Compound  Space group  System  Functional  Remark  Energy of substitution [eV]
Nb₅Se₄  I4/m, No. 87  N substituting for Se, 1 in 12  PBEsol  -  0.86
2H-SnS2  P-3m1  As substituting for Sn, 1 in 9  rVV10  -  1.59
RhBiS  P2₁3, No. 198  Te substituting for Bi, 1 in 8  MACE-MPA-0 (machine-learned potential)  -  0.02
Nb₂Tl₅S₄Br₉  C2/m, No. 12  Pb substituting for Tl (6-fold site), 1 in 10  optB88-vdW  doubtful: it includes the strain energy of another functional's geometry  1.07
AsS  P212121  Se substituting for S (site 1 of 2), 1 in 16  HSE06+D3(BJ)  doubtful: it includes the strain energy of another functional's geometry  0.24
Hf₂Ga₂Al  P4/mbm, No. 127  Sc substituting for Hf, 1 in 16  PET-OMAD-S (machine-learned potential)  -  -0.40
rock salt MnN  -  F substituting for N, 1 in 16  HSE06  not the ground state  -3.31
CdZn₄S₂Se₃  Imm2, No. 44  I substituting for S (next to 4 Zn), 1 in 6  r2SCAN  doubtful  2.46
AgCu₄Al₃  Pmma, No. 51  Au substituting for Ag, 1 in 4  PBEsol  -  -0.51
wurtzite InN  P63mc  Nb substituting for In, 1 in 18  MACE-MPA-0 (machine-learned potential)  -  -0.85
Sn₃GeSi₂N₈  R3m, No. 160  As substituting for N (next to 2 Si and 2 Sn), 1 in 16  HSE06  -  3.22
TaNbMo₅P₇  P3m1, No. 156  As substituting for P (site 2 of 7), 1 in 21  HSE06  -  0.87